Calculated properties

compound, space group, functional, result
La2Cu3GaSn4, P-4m2, r²SCAN, nearest-neighbour bond length d(Cu–Sn) 2.52 Å; nearest-neighbour bond length d(Ga–Sn) 2.70 Å; nearest-neighbour bond length d(La–Sn) 3.41 Å
RbMg2PuCl8, P-1, r2SCAN+rVV10 shifted to the HSE06 gap, RI at 589 nm (vibration direction 31° from a) 1.63; n at 589 nm along the indicatrix axis 43° from the crystallographic c axis 1.64; refractive index n at 4° from [010] (λ = 589 nm) 1.65